[PBEsol] CaMg5Se6 [C2/m], +1% biaxial strain in the (100) plane: strain energy per atom = 1.621 meV atom⁻¹, mean in-plane stress σ∥ (positive = tensile) = 1.214 GPa
[r2SCAN] CsH2N [No. 8], ε_biax = +1% in the (100) plane: strain energy per atom = 0.250 meV atom⁻¹, mean in-plane stress σ∥ (positive = tensile) = 0.209 GPa
[r2SCAN] RbO2Cl [Cmcm], +1% biaxial strain in the (001) plane, other dimensions held: strain energy per atom = 0.629 meV atom⁻¹, mean in-plane stress σ∥ (positive = tensile) = 0.489 GPa
[PET-OMAD-S (machine-learned potential)] Mn [R-3m], +2% biaxial strain in the (0001) plane, other dimensions held: strain energy per atom = 16.69 meV atom⁻¹, mean in-plane stress σ∥ (positive = tensile) = 11.73 GPa
[PET-OMat-S (machine-learned potential)] Pb3SnSe3Te [No. 160], ε_biax = -2% in the (0001) plane: strain energy per atom = 4.116 meV atom⁻¹, mean in-plane stress σ∥ (positive = tensile) = -1.095 GPa
[r2SCAN+D3(BJ)] MgCd5Te6 [No. 21], sheared by +3% between the [010] and [001] axes: strain energy per atom = 1.892 meV atom⁻¹, shearing stress = 0.588 GPa
[LDA] Y2TeSeF2 [No. 12], ε_biax = +0.5% in the (010) plane: strain energy per atom = 0.523 meV atom⁻¹, mean in-plane stress σ∥ (positive = tensile) = 0.761 GPa
[bond-order (force field)] zinc-blende CdSe, ε_biax = -1% in the (110) plane: strain energy per atom = 1.491 meV atom⁻¹, mean in-plane stress σ∥ (positive = tensile) = -0.913 GPa
[PET-OMat-S (machine-learned potential)] B2 CoFe [Pm-3m], -1% biaxial strain in the (111) plane: strain energy per atom = 2.726 meV atom⁻¹, mean in-plane stress σ∥ (positive = tensile) = -3.896 GPa
[PET-MAD-S 1.6 (machine-learned potential)] GaAl2PAs2 [No. 119], uniaxial strain ∥ [001]: -2%: strain energy per atom = 2.040 meV atom⁻¹, uniaxial stress σ (positive in tension) = -1.449 GPa
[r2SCAN] PbCd3Se2S2 [No. 5], sheared by +3% between the [001] and [010] axes: strain energy per atom = 0.917 meV atom⁻¹, shearing stress = 0.341 GPa
[EAM (force field)] Ta5Pd2 [No. 139], (001) in-plane biaxial strain of +2.4%, no out-of-plane cell relaxation: strain energy per atom = 23.07 meV atom⁻¹, mean in-plane stress σ∥ (positive = tensile) = 8.425 GPa